Simulation summary

Compound, System, Functional, Remark, Result
a-SiO2 (4.1 OH/nm²), "band of the O-H stretch of hydrogen-bonded OH bonded to Si (the lower in wavenumber of 2 such; one mode per cell) at the reacting site before the step O-H* + SiH3(NiPr2) → O-SiH3* + HNiPr2, supercell cross-section 1.5 nm²", r2SCAN+rVV10, "one small patch, and a learned potential made the glass", mean length of the stretching bonds 0.973 Å; Cartesian force constant between the bond's two atoms (along the bond) 42.7 eV/Å²; hydrogen-bond length from H to O 1.70 Å
otherwise H-passivated Si(001)-(2×1) surface, "band of the antisymmetric Ge-H stretch of GeH3 bonded to Ge (2 modes per cell) at the reacting site after the step GeH4(g) → GeH3* + H* (at the two atoms of one dimer (bare Si and bare Ge)), supercell cross-section 2.4 nm²", r2SCAN+rVV10, the product may have lower forms, mean length of the stretching bonds 1.529 Å; Cartesian force constant between the bond's two atoms (along the bond) 15.8 eV/Å²